Al3 Fe1 Mn3 Zn1(103) surface [P4mm] | r2SCAN meta-GGA | surface energy 1.67 J/m^2
Ca3 Ge1 O1(10-14) surface [R-3m] | r2SCAN meta-GGA (remark: may be polar) | surface energy 0.95 J/m^2
Ag3TaTe4 [P-43m], (311) surface | r2SCAN+rVV10 (remark: may be polar) | surface energy 0.55 J/m^2
Hf6 Lu8 O23(21-1) surface [P1] | r2SCAN meta-GGA | surface energy 1.22 J/m^2
half-Heusler HfPtSn(331) surface | r2SCAN+rVV10 (remark: may be polar) | surface energy 2.25 J/m^2
Ru2 Ti1 Zn2(001) surface [I4/mmm] | r2SCAN meta-GGA | surface energy 1.05 J/m^2
Cu16 Zn3 Zr5(210) surface [P-43m] | r2SCAN meta-GGA | surface energy 1.80 J/m^2
Al1 Cu1 Ga1(100) surface [F-43m] | r2SCAN meta-GGA | surface energy 1.50 J/m^2